formula	functional	remark	thermodynamic threshold energy at 0 K [eV]
gas-phase EI fragmentation Au(CO) + e⁻ → [CO]⁺ + Au + 2e⁻	B2GP-PLYP-D3(BJ)//ωB97X-D3(BJ)	not checked against measurements	14.66